Calculated properties

| crystal | space group | functional | result |
|---|---|---|---|
| Sr2LaInSe4 | P2/m, no. 10 | r2SCAN+rVV10 | mean Bader charge on strontium atoms 1.50 e; mean Bader charge on lanthanum atoms 1.84 e; mean Bader charge on indium atoms 0.57 e; mean Bader charge on selenium atoms -1.35 e |
| LaNiRhGa2 | P4/nmm, no. 129 | r2SCAN | mean Bader charge on lanthanum atoms 1.56 e; mean Bader charge on nickel atoms -0.72 e; mean Bader charge on rhodium atoms -0.83 e; mean Bader charge on gallium atoms 0.00 e |
| Bi2CoAlO6 | R3, no. 146 | r2SCAN+U | mean Bader charge on bismuth atoms 1.97 e; mean Bader charge on cobalt atoms 1.54 e; mean Bader charge on aluminum atoms 2.59 e; mean Bader charge on oxygen atoms -1.35 e |
| Sn5Te7 | P-3m1, no. 164 | r2SCAN+rVV10 | mean Bader charge on tin atoms 0.71 e; mean Bader charge on tellurium atoms -0.51 e |
| YMg2Zn4 | Immm, no. 71 | r2SCAN | mean Bader charge on yttrium atoms 1.60 e; mean Bader charge on magnesium atoms 1.46 e; mean Bader charge on zinc atoms -1.13 e |
| NbNiAuAl | P4mm | r2SCAN | mean Bader charge on niobium atoms 0.95 e; mean Bader charge on nickel atoms -1.51 e; mean Bader charge on gold atoms -1.27 e; mean Bader charge on aluminum atoms 1.83 e |
| Rb4CdSb2 | R-3m, no. 166 | r2SCAN+rVV10 | mean Bader charge on rubidium atoms 0.73 e; mean Bader charge on cadmium atoms -0.18 e; mean Bader charge on antimony atoms -1.38 e |
| Na2LiUBr6 | P21/c, no. 14 | r2SCAN+U | mean Bader charge on sodium atoms 0.89 e; mean Bader charge on lithium atoms 0.92 e; mean Bader charge on uranium atoms 2.02 e; mean Bader charge on bromine atoms -0.79 e |
| RbBa2IO6 | R-3, no. 148 | r2SCAN | mean Bader charge on rubidium atoms 0.84 e; mean Bader charge on barium atoms 1.63 e; mean Bader charge on iodine atoms 3.61 e; mean Bader charge on oxygen atoms -1.29 e |
| SrBi | P63/mmc, no. 194 | r2SCAN+rVV10 | mean Bader charge on strontium atoms 1.39 e; mean Bader charge on bismuth atoms -1.39 e |
| Ca2CeHfAs4 | P2/m, no. 10 | r2SCAN | mean Bader charge on calcium atoms 1.43 e; mean Bader charge on cerium atoms 1.65 e; mean Bader charge on hafnium atoms 1.90 e; mean Bader charge on arsenic atoms -1.60 e |
| SrPdBr5 | C2/c | r2SCAN+rVV10 | mean Bader charge on strontium atoms 1.61 e; mean Bader charge on palladium atoms 0.63 e; mean Bader charge on bromine atoms -0.45 e |